{"compound": "IrMo4NiPt2", "space_group": "Amm2, no. 38", "method": "DFT-r2SCAN", "volumetric mass density [g cm⁻³]": 14.50, "mean NN distance [angstrom]": 2.720, "unit cell dimension a [angstrom]": 4.456, "lattice parameter b [angstrom]": 5.494, "c lattice constant [angstrom]": 9.586, "average Ir-site bond length (12 nearest neighbors) [angstrom]": 2.748}
{"compound": "Al4Ni2PtW", "space_group": "R3m, no. 160", "method": "DFT-r2SCAN", "ΔH_f [eV per atom]": -0.47}
{"compound": "AsGa6P4Sb", "space_group": "C222, no. 21", "method": "vdW-DF-C09", "average electron effective mass [m₀]": 0.07}
{"compound": "CuInIrTa", "space_group": "F-43m, no. 216", "method": "PET-OMat-S (machine-learned potential)", "G_Hill [GPa]": 33.44, "polycrystalline Young's modulus (Hill) [GPa]": 94.76, "elastic constant C11 [GPa]": 196.9, "elastic constant C12 [GPa]": 186.2, "elastic constant C44 [GPa]": 87.44, "VRH Poisson's ratio": 0.417}
{"compound": "LaN2OTa", "space_group": "Fmmm, no. 69", "system": "ε_[100] = +1.5%, uniaxial", "method": "SevenNet-l3i5 (machine-learned potential)", "V/N [Å³/atom]": 13.4}
{"compound": "ε-Ag3Sn", "space_group": "Pmmn", "system": "+1.5% shear strain between [010] and [001]", "method": "PET-OMAD-S (machine-learned potential)", "strain energy E_s [meV per atom]": 0.097, "tangential stress [GPa]": 0.248}
{"compound": "IrSbTe", "space_group": "Pmn21", "method": "OFR2", "reflectivity at 589 nm [%]": 49.43, "index of refraction at 589 nm": 5.007, "extinction coefficient at 589 nm": 1.877, "index of refraction at 193 nm": 1.493, "extinction coefficient at 193 nm": 2.400}
{"compound": "CFe2SnW", "space_group": "P4/mmm, no. 123", "system": "biaxially strained by -1% in the (001) plane", "method": "DFT-PBEsol", "magnetic moment per atom [μ_B/atom]": 0.67}
{"compound": "Ga4AlInN6", "space_group": "Cmmm", "method": "DFT-HSE06", "maximum distance from Ga to its first-shell neighbors [angstrom]": 2.162}
{"compound": "As2BaZr", "space_group": "P6_3/mmc, no. 194", "method": "DFT-r2SCAN", "V/N [Å³/atom]": 26.8}
{"compound": "CuOPd3", "space_group": "Pm-3m, no. 221", "method": "WC", "bulk elastic modulus [GPa]": 168}
{"compound": "Sn5Te7", "space_group": "P-3m1, no. 164", "method": "rev-vdW-DF2", "ΔH_f [eV per atom]": -0.23}